First-principles data

| Compound | Space group | Case | Functional | Volume per atom [Å3/atom] |
|---|---|---|---|---|
| Pt2SiTa | Pmc2_1 | ε_[001] = +1.5%, uniaxial | PBE | 16.1 |
| FeGe4Nb2 | Cmcm | - | PBE | 16.2 |
| Cd3Mg2O5 | Imm2 | - | r2SCAN | 14.3 |
| NiPt2Zn | C2/m | - | LDA | 13.3 |
| Al2Te3 | P-3m1 | - | PBE+D3(BJ) | 26.6 |
| CdSe2Sn | R-3m | - | PET-OMat-S (machine-learned potential) | 25.9 |
| Ge2Pb3Si | P3m1 | - | LDA | 28.8 |
| AlAuF4 | Cmmm | - | PBE+D3(BJ) | 14.4 |
| Hf3O8Ti | Immm | (001)-plane biaxial strain: +0.75% | PBEsol | 12.0 |
| GaAlNP | P3m1 | +2% uniaxial strain along [0001] | PBEsol | 15.2 |
| LiLa2ZnIn2 | P-6m2 | - | PET-OMat-S (machine-learned potential) | 26.6 |
| MgSSeZn | P3m1 | (0001)-plane biaxial strain: +1.5% | PET-OMAD-S (machine-learned potential) | 22.9 |
| O6Sb2Sn | R3 | ε_[11-20] = +1.5%, uniaxial | PBE+D3(BJ) | 15.0 |
| Sn5Pb7Si4 | P3m1 | - | LDA | 30.9 |
| WPdGe | P-62m | - | MACE-MPA-0 (machine-learned potential) | 15.0 |
| Cd3MgS2Se2 | Amm2 | (010)-plane biaxial strain: +2.4% | PBE+D3(BJ) | 26.7 |